First-principles data

Sc2OsZn (space group Fm-3m), (331) surface by r²SCAN+rVV10 -> surface energy 1.93 J/m²